Simulation summary

r2SCAN+rVV10 predicts that HgCd4Te5 [I-4] (temperature: 300) has a lattice thermal conductivity along c at 300 K by the Boltzmann equation in r2SCAN of 1.27 W/(m K).
r2SCAN, from the optical spectrum gives NiGaSn [No. 216] a plasma energy of the free electrons of 7.40 eV.
r2SCAN meta-GGA gives HoCoGe3 [No. 107] a formation energy of -0.5 eV/atom.
r2SCAN meta-GGA gives Sr3Y2Ge3O12 (100) [No. 230] (remark: may be polar) a surface energy of 1.5 J/m2.